Simulation summary

Calculations on a surface O atom (bonded to 2 Zr, and to W of the adsorbate; 0.1 Å above the adsorbate-free surface's top heavy atom) beside reacted WF6 (split into F5W (on O and Zr) and F (on Zr)) on clean (-111) face of ZrO<sub>2</sub> in the monoclinic phase (at a coverage of 0.75/nm²) with HSE06 ΔSCF on r²SCAN+rVV10 geometries (remark: its lab check passed, but had no case like this; other products may be lower) yield an O 1s binding energy (referenced to the vacuum level of the adsorbate-free surface, calibrated to one measured line) of 535.67 eV and an O 1s binding energy shift relative to the substrate peak of 0.49 eV. Calculations on an F atom (in C2HF3O2; bonded to C; one of 3 alike) of reacted CF3COOH (inserted into a surface Si-Si bond) on Si(100)-(2×1), with one OH and one H on each dimer, and every OH on the same side of the row (coverage 0.85 per nm²) with r²SCAN on r²SCAN+rVV10 geometries (remark: other products may be lower) yield a Bader charge on F in the ground state of -0.67 e, a net Bader charge of the core-ionized fluorine atom, core-hole charge included of 0.07 e, an adsorbate Bader electron gain in the core-hole state (overstates charge transfer) of 0.20 and a range (max − min) of F 1s shifts over like atoms in the initial-state approximation of 0.06 eV. Calculations on InGaZnO<sub>4</sub>:Ti (R3m) at a doping concentration of 7.7×10²⁰ cm⁻³ (6.25% of In replaced) (host crystal with unmixed Ga and Zn layers at its undoped r2SCAN lattice constants, regularly spaced neutral dopants, without spin-orbit effects) with r2SCAN meta-GGA (remark: not checked against measurements) yield a mean energy of the second-lowest Ti d level in the conduction band (above the valence band edge) of 2.87 eV, a bottom of the second-lowest Ti d level in the conduction band (above the valence band edge) of 2.78 eV, a top of the second-lowest Ti d level in the conduction band (above the valence band edge) of 2.98 eV, a filling of the second-lowest Ti d level in the conduction band of 0.0 % and a share on Ti of the second-lowest Ti d level in the conduction band of 79 %. With HSE06 hybrid DFT, we obtain for the (As<sub>Si</sub> + C<sub>Si</sub>) complex in α-quartz silicon(IV) oxide (charge 0, spin 1/2, about C1 symmetry, nucleus: O with 1 C at 1.38 Å and 1 As at 1.90 Å, 1.9 Å from the atom with the most spin) (remark: this charge is never the stable one) a p contribution to the site's PAW-sphere spin magnetisation of 0.237 electrons. Calculations on N<sub>O</sub> in ordered Hf<sub>0.5</sub>Zr<sub>0.5</sub>O<sub>2</sub> [Pc] (polar orthorhombic phase, Hf and Zr in alternate (001) planes, charge -1, at a 4-fold site of O, C1 symmetry, atom: the defect's N, with 2 Hf, 2 Zr and 3 O as neighbours) with RPBE at r²SCAN's lattice yield an Einstein wavenumber ν̃_E in the stiffest direction with the remaining atoms held fixed of 675 cm^-1. With DFT (PBEsol), we obtain for Ge on B's site in BN [F-43m] (charge +1) (remark: from a small supercell, whose images affect the defect strongly) a shortest Ge–N distance around Ge (×4) of 1.77 angstrom and a Ge–N stretching force constant for the 4 nearest N neighbors of 26.5 eV/Å². With rev-vdW-DF2, we obtain for SiHCl<sub>3</sub>* dissociation to SiHCl<sub>2</sub>* + Cl* on Si-terminated IrSi(011) (cell axes ordered b < a < c) (remark: this method missed its lab check; the path may rise further; only an estimate, as no saddle converged) an E<sub>a</sub> from the adsorbed reactant of 0.12 eV and a transition-state energy relative to the gas-phase reactant of -0.36 eV. Calculations on gaseous Ru(PhEt) (name: (ethylbenzene)ruthenium) with ωB97M-V without VV10//ωB97X-D3(BJ) yield a μ of 0.56 D. Calculations on one tantalum atom on an unsupported GaS monolayer with one sulfur vacancy on the upper side with rev-vdW-DF2 on r²SCAN+rVV10 geometries (remark: not checked against measurements; the top is a crossing of two electronic states; a trap on the path costs more to leave; from below, a trap on the path costs more to leave; assumes that the spin changes freely; this method shows no barrier at that structure) yield an energy barrier for penetration through the sheet from below, measured from the landing site of -0.10 eV. Calculations on the surface step MoO(OH)F<sub>2</sub>* + H* → MoOF<sub>2</sub>* + H<sub>2</sub>O* on the (110) face of molybdenum with rev-vdW-DF2 (remark: this method puts whole depositions too far uphill) yield a reaction energy with each species adsorbed separately of 1.17 eV. With HSE06 + transition-state theory with r²SCAN prefactors, we obtain for oxygen vacancy in amorphous mixed In–Zn oxide, metal ratio In:Zn = 1:5 (realization no. 4 of the 150-atom cell) (remark: a learned potential made the glass; not checked against measurements; the highest saddle's energy is only estimated) a log10 of the defect diffusion coefficient in cm²/s for charge state +2 at 100 °C of -17.3, a log10 of the defect diffusion coefficient in cm²/s for charge state +2 at 200 °C of -13.8, a log10 of the defect diffusion coefficient in cm²/s for charge state +2 at 300 °C of -11.6 and a log10 of the defect diffusion coefficient in cm²/s for charge state +2 at 400 °C of -10.0. With ωB97X-D3(BJ), we obtain for gaseous In(OMe)3⁻ (doublet, anion of: trimethoxoindium) a ZPE correction of 3.302 eV. Calculations on the gas-phase dissociative electron attachment e⁻ + LaH(NHMe)2 → La(NHMe)2⁻ + H with CCSD(T)//ωB97X-D3(BJ) (remark: not checked against measurements) yield a thermochemical threshold E<sub>th</sub>(0 K) of 2.06 eV. With r²SCAN on PBEsol geometries, we obtain for the amorphous phase of Ir<sub>65</sub>C<sub>35</sub> (generated by melt quenching) (remark: some light atoms bonded to each other; a learned potential made the glass) an electronic density of states at the Fermi energy of 0.54 states/(eV atom). Calculations on the fourth intermediate in the aqueous cleavage of the Si-N bond of SiF3-N(SiH3)2 (a cluster model of silicon nitride) by water (helped by F⁻) (3 further explicit waters, etchant at 1 mol/L, associative path; at this point: adduct) with ωB97M-V/SMD//B3LYP-D4 yield a Si-N WBO (bond to leaving group) of 0.71, an IAO partial charge of the central Si of 1.96 e, an IAO charge on the leaving N of -1.33 e and a Si–O Wiberg index for the newly created bond of 0.65. With r²SCAN+rVV10, we obtain for the reaction BH3(g) → BH2* + H* (dissociative adsorption) at the two atoms of one dimer (bare Ge and bare Ge) on clean Si<sub>0.5</sub>Ge<sub>0.5</sub>(001)-(2×1), coherently strained to the Si lattice constant (−2.0%) (2.36 nm² simulation cell) (remark: this method missed its lab check on barriers; one random arrangement of the alloy) an E<sub>a</sub> from the adsorbed state of 0.13 eV, a TS energy vs. separated reactants of -1.33 eV and a backward reaction barrier of 0.10 eV. Calculations on W(CH<sub>3</sub>)* + H* → W* + CH<sub>4</sub>* on W(110) with RPBE//rev-vdW-DF2 (remark: this method puts whole depositions too far uphill) yield a reaction energy with each species adsorbed separately of 0.41 eV. Calculations on the loss of one H atom from adsorbed HCO to the Co(0001) surface, leaving CO* and H* with harmonic transition-state theory on optB88-vdW//rev-vdW-DF2 (remark: the same calculation in rev-vdW-DF2 missed its lab check on barriers; the saddle is mainly another motion than the bond's breaking) yield a log₁₀ of the forward rate constant k<sub>f</sub> (s⁻¹) at 200 °C of 11.8, a log₁₀ of the forward rate constant k<sub>f</sub> (s⁻¹) at 300 °C of 12.0, a log₁₀ of the forward rate constant k<sub>f</sub> (s⁻¹) at 400 °C of 12.3 and a log10 of the reverse rate constant in s⁻¹ at 300 °C, per site at unit coverages of 1.3. Calculations on the gas-phase ligand exchange Cu(Me-amd) + BH3 → CuH + BH2N(C(CH3)(NCH3))(CH3) (Me-amd: N,N'-dimethylacetamidinate) with transition-state theory with Eckart tunneling on ωB97M-V//ωB97X-D3(BJ) (remark: not checked against measurements; in ωB97M-V at 300 °C it's limited by collisions, so only an upper bound; overstated, as the saddle lies below the reactants; the pair may be trapped as a complex) yield a log10 of the reaction efficiency k/k<sub>coll</sub> at 100 °C in the high-pressure limit of 0.0, a log10 of the reaction efficiency k/k<sub>coll</sub> at 200 °C in the high-pressure limit of 0.0, a log10 of the reaction efficiency k/k<sub>coll</sub> at 300 °C in the high-pressure limit of 0.0 and a log10 of the reaction efficiency k/k<sub>coll</sub> at 400 °C in the high-pressure limit of 0.0. Calculations on an O atom (bonded to 1 In, 1 Ga and 1 Zn; to 2 In and 1 Zn without the defect; 3.98 Å from the defect) at an O vacancy (charge 0; the missing O was bonded to 2 In and 1 Ga; nearest metals In at 2.0 Å, In at 2.4 Å, Ga at 2.6 Å, Zn at 3.1 Å and In at 3.8 Å) in amorphous InGaZnO_x (In/Ga/Zn molar ratio 1/1/2) with r2SCAN meta-GGA (remark: not checked against measurements; a learned potential made the glass; with the core hole its sign may differ) yield an initial-state O 1s binding energy relative to the average for oxygen in the defect-free film of -0.74 eV and an O 1s BE shift (initial state only, same atom, defective minus pristine) of 0.10 eV. With r²SCAN+rVV10, we obtain for MeCHO adsorbed on bare TiN(100) (associative (non-dissociative) adsorption at 0.86 nm⁻²) a surface deformation energy of 1.25 eV, an adsorbate strain energy (distortion/interaction analysis) of 2.55 eV, an interaction energy of adsorbate and substrate frozen in their adsorbed geometries of -5.24 eV and a nonlocal vdW term of the adsorption energy of -0.27 eV. Calculations on gaseous Mo(NMe2)3⁻ (triplet, anion of: tris(dimethylamido)molybdenum) with ωB97X-D3(BJ) yield a Hirshfeld charge on Mo of 0.32 e, a charge per NMe2 ligand (Hirshfeld) of -0.44 e, a Hirshfeld ρ<sub>s</sub>(Mo) of 1.86 and a spin population per NMe2 group (Hirshfeld) of 0.05. Calculations on an O vacancy near the amorphous-Al<sub>2</sub>O<sub>3</sub>/bixbyite-In<sub>2</sub>O<sub>3</sub>(001) interface (5.2 Å into the amorphous Al2O3 from interface 1, at a site bonded to 3 Al, Fermi level at the VBM of bixbyite In2O3, against O2 molecules) with r2SCAN meta-GGA (remark: one site in one model; a nearby site is lower; a lower state of another sort isn't counted; not converged with the cell's size; a lower structure may be missing; not checked against measurements) yield an E<sub>form</sub>(q = +2) of 2.41 eV. Calculations on the gas-phase ligand exchange Ti(N(CH3)2)3Cp + AlH3 → TiH(N(CH3)2)2Cp + AlH2(N(CH3)2) with transition-state theory with Eckart tunneling on r²SCAN-D4//ωB97X-D3(BJ) (remark: not checked against measurements; in ωB97M-V at 300 °C it's limited by collisions, so only an upper bound; part of the path wasn't followed, so the barrier may be higher; overstated, as the saddle lies below the reactants) yield a decadic logarithm of the reaction rate constant in cm³ per molecule per second at 100 °C in the high-pressure limit of -9.4, a decadic logarithm of the reaction rate constant in cm³ per molecule per second at 200 °C in the high-pressure limit of -9.3, a decadic logarithm of the reaction rate constant in cm³ per molecule per second at 300 °C in the high-pressure limit of -9.3 and a decadic logarithm of the reaction rate constant in cm³ per molecule per second at 400 °C in the high-pressure limit of -9.3. With B2GP-PLYP-D3(BJ)//ωB97X-D3(BJ), we obtain for gaseous Ru(CO)3(N2) (name: tricarbonyl(dinitrogen)ruthenium) (remark: not checked against measurements) a vertical ionization energy of 8.38 eV, an adiabatic IP of 7.68 eV, a VEA of 1.09 eV, an electron affinity E(optimized neutral) − E(optimized anion) of 1.66 eV and an E(neutral) − E(anion) at the anion's equilibrium geometry of 2.12 eV. Calculations on the gas-phase dissociation Ga(OMe) → Ga + OCH3 with CCSD(T)//ωB97X-D3(BJ) (remark: not checked against measurements) yield a BDE(0 K) of 4.15 eV. With transition-state theory on optB88-vdW//r²SCAN+rVV10, we obtain for the reaction Ru(EtCp)2 → Ru(EtCp)* + EtCp* (Ru(EtCp)2 = bis(ethylcyclopentadienyl)ruthenium) at a full inhibitor layer of iodoethane (bound by EtI → C2H5* + I*; 2.7 per nm²), less one molecule per cell, on clean (111) facet of Cu (1.48 nm² surface unit cell, gas-phase pressure of 10 Pa) (remark: not checked against measurements; an unconfirmed saddle; the inhibitors move aside, over an unknown barrier; with estimated vibrations) a log10 of the site-normalized net reaction rate in s⁻¹ at 150 °C, with competing channels neglected of -13.6, a log10 of the site-normalized net reaction rate in s⁻¹ at 250 °C, with competing channels neglected of -11.9 and a log10 of the site-normalized net reaction rate in s⁻¹ at 350 °C, with competing channels neglected of -12.0. Calculations on SiMe3Cl adsorbed on amorphous Al2O3 with 7.2 OH per nm² (associative (non-dissociative) adsorption at 0.90 nm⁻²) with rev-vdW-DF2//r²SCAN+rVV10 (remark: not checked against measurements; one small patch, and a learned potential made the glass; the surface is metastable, as it has a lower form; at best metastable, as a reacted form is lower in r2SCAN+rVV10) yield an adsorption energy (negative if bound) of -0.62 eV. With ωB97M-V/SMD//B3LYP-D4, we obtain for the fourth transition state in the aqueous cleavage of the Si-O bond of Si(OSi(OH)3)2F-OSi(OH)3 (a cluster model of SiO2) by water (3 further explicit waters, in pure water, associative path; at this point: Si-O breaks) a Si-O WBO (bond to leaving group) of 0.22, an IAO partial charge of the central Si of 1.97 e and an IAO charge on the leaving O of -0.87 e. Calculations on Al<sub>i</sub> in WAl<sub>5</sub> [P6<sub>3</sub>22] with RPBE + dilute-defect thermodynamics (remark: not checked against measurements; a host atom left its site as it relaxed; may not be converged with the cell's size; may depend on the cell's size) yield a low-temperature effective formation energy at exact stoichiometry of 4.28 eV. With HISS, we obtain for a substitutional fluorine impurity (F_O) in amorphous In-Ga-Zn-O of composition In:Ga:Zn = 4:2:3 (mean over sites, Fermi level at the conduction band minimum, against ½F<sub>2</sub> and ½O<sub>2</sub>) (remark: a learned potential made the glass; not checked against measurements; some of its traps are shallow in r2SCAN, and may ionise in a larger cell) an E<sub>form</sub>, charge state -1 of 0.30 eV. With BEEF-vdW on rescaled rev-vdW-DF2 geometries, we obtain for a single I-for-Si substitution in the terminating Si plane of PtSi(011) (iodine atom shifts off its nominal site on relaxing, crystal axes b < a < c) (remark: the same calculation in rev-vdW-DF2 missed its lab check on pure metals; metastable, as the impurity lies lower away from the site) an incorporation energy of I in place of Si (I supplied by gaseous HI minus ½ H<sub>2</sub>, displaced atom going to crystalline Si) of -0.85 eV and an energy of segregation from the corresponding site 5.1 Å deep to this site (negative if favorable) of -4.48 eV.